Simulation summary

With HSE06 on r2SCAN+rVV10 geometries, we obtain for polar orthorhombic (Pca21) Hf0.5Zr0.5O2 with uncompensated vacancies on 1.56% of the O sites ((001) film at 0% biaxial strain, one quasi-random Hf16Zr16O63 cell) (remark: not checked against measurements) a calculated band gap (counting any defect levels) of 2.41 eV. With HSE06 on r2SCAN+rVV10 geometries, we obtain for zinc-blende-type Ga0.75Sc0.25N alloyed with B at a cation fraction of 8.33% (fully relaxed, single Ga32Sc12B4N48 SQS) (remark: this method missed its lab check) a calculated band gap (counting any defect levels) of 3.05 eV. With DFT-PBEsol, we obtain for (Al, Ta)-codoped t-HfO2 (P42/nmc) with dopants on 3.12% and 3.12% of cation sites, respectively (fully relaxed, single Hf30AlTaO64 SQS) (remark: not checked against measurements; the tetragonal cell is distorted, and is tetragonal only on average) a calculated band gap (counting any defect levels) of 3.95 eV. Calculations on wurtzite-structure GaN containing 12.5 at.% lithium and 25 at.% silicon relative to total cations (fully relaxed, single Ga30Si12Li6N48 SQS) with DFT-HSE06 (remark: this method missed its lab check) yield a calculated band gap (counting any defect levels) of 2.70 eV. Calculations on zinc blende AlN with Zn on 25% of the cation sites and Ta on 12.5% of the cation sites (stress-free, one quasi-random Al30Zn12Ta6N48 cell) with HSE06 on r2SCAN+rVV10 geometries (remark: this method missed its lab check) yield a calculated band gap (counting any defect levels) of 2.01 eV. Calculations on (Y, Nb)-codoped t-HfO2 (P42/nmc) with dopants on 3.12% and 3.12% of cation sites, respectively (fully relaxed, single Hf30YNbO64 SQS) with DFT-HSE06 (remark: not checked against measurements) yield a calculated band gap (counting any defect levels) of 5.12 eV. With r2SCAN+rVV10, we obtain for orthorhombic antipolar HfO2 (space group No. 61, Pbca) containing barium on 3.12% of its cation sites and charge-balancing oxygen vacancies on 1.56% of its O sites (+2% biaxial strain relative to the polar phase's (111) plane, lowest-energy orientation for this phase, one Hf31BaO63 SQS cell) (remark: not checked against measurements) a calculated band gap (counting any defect levels) of 4.62 eV. With HSE06 on r2SCAN+rVV10 geometries, we obtain for polar orthorhombic (Pca21) HfO2 with Zr on 75% of the cation sites (stress-free, one quasi-random Zr24Hf8O64 cell, uniform polarization reversal with oxygen crossing the cation planes, through Pbcm) a calculated band gap (at the transition state) of 5.60 eV. With DFT-HSE06, we obtain for (Al, Ta)-codoped t-ZrO2 (P42/nmc) with dopants on 6.25% and 6.25% of cation sites, respectively (fully relaxed, single Zr28Al2Ta2O64 SQS) (remark: not checked against measurements; the tetragonal cell is distorted, and is tetragonal only on average) a calculated band gap (counting any defect levels) of 5.47 eV. Calculations on orthorhombic antipolar ZrO2 (space group No. 61, Pbca) containing magnesium on 3.12% of its cation sites and charge-balancing oxygen vacancies on 1.56% of its O sites (+2% biaxial strain relative to the polar phase's (001) plane, lowest-energy orientation for this phase, one Zr31MgO63 SQS cell) with HSE06 on r2SCAN+rVV10 geometries (remark: not checked against measurements) yield a calculated band gap (counting any defect levels) of 5.25 eV. Calculations on In-doped monoclinic ZrO2 (P21/c) with In on 6.25% of cation sites and charge-compensating vacancies on 1.56% of O sites (+2% biaxial strain relative to the polar phase's (001) plane, lowest-energy orientation for this phase, one Zr30In2O63 SQS cell) with r2SCAN+rVV10 (remark: not checked against measurements) yield a calculated band gap (counting any defect levels) of 3.80 eV. Calculations on a 180° domain wall on the (100) plane of Pca2_1 HfO2 (no reversal of the tetragonal pattern, polar layers displaced by half a cell, a strained -3% and b strained 0% in the plane normal to the polar axis) with r2SCAN+rVV10 (remark: not checked against measurements) yield a calculated band gap (of a single domain, on the supercell's k-mesh) of 4.92 eV, a calculated band gap (with the walls, on the supercell's k-mesh) of 4.82 eV, a valence band edge relative to a single domain's of 0.07 eV and a conduction band edge relative to a single domain's of -0.03 eV. With DFT-HSE06, we obtain for Mg,O-codoped wurtzite Al0.67Sc0.33N with 8.33% of the cation sites occupied by Mg and 8.33% of the anion sites by O (fully relaxed, single Al28Sc16Mg4N44O4 SQS) (remark: this method missed its lab check) a calculated band gap (counting any defect levels) of 4.37 eV. Calculations on Ti-doped polar orthorhombic Hf0.5Zr0.5O2 (Pca2₁) with Ti on 6.25% of cation sites (film orientation (111), biaxial strain -2%, one Hf15Zr15Ti2O64 SQS, switching path: uniform, via Pbcm, oxygen through the cation planes) with HSE06 on r2SCAN+rVV10 geometries yield a calculated band gap (at the transition state) of 4.80 eV. With HSE06 on r2SCAN+rVV10 geometries, we obtain for cubic zinc-blende AlN with 12.5% of the cations substituted by Ca and 12.5% by Ge (fully relaxed, single Al36Ca6Ge6N48 SQS) (remark: this method missed its lab check) a calculated band gap (counting any defect levels) of 3.34 eV. With HSE06 on r2SCAN+rVV10 geometries, we obtain for Si-doped rocksalt GaN with Si on 18.8% of cation sites and charge-compensating cation vacancies on 6.25% (fully relaxed, single Ga36Si9N48 SQS) (remark: this method missed its lab check) a calculated band gap (counting any defect levels) of 2.54 eV.